Task: estimate the DFT (r2SCAN) result for the (101) face of tetragonal BeHgO4Si (I-4) (remark: may be polar).
Answer: specific surface energy 1.18 J m⁻²

Task: estimate the DFT (r2SCAN) result for Mg2Zn (P63/mmc).
Answer: volume 19.5 Å^3/atom

Q: What does DFT (r2SCAN) give for hexagonal B2Tc3Y (P6/mmm)?
A: The magnetic moment per atom is 0.00 μB/atom.

Task: estimate the DD-RSH-CAM with spin-orbit coupling result for rhombohedral AsH4Si2 (R-3).
Answer: theoretical DD-RSH-CAM direct–fundamental gap difference Eg,dir − Eg 0.05 eV